Calculations on TlAsSe2 (R3m, no. 160) with HSE06 hybrid DFT yield a formation enthalpy of -0.20 eV per atom.
With evGW0@r2SCAN, we obtain for SrCaNI (P63mc) a calculated smallest direct gap of 3.391 eV.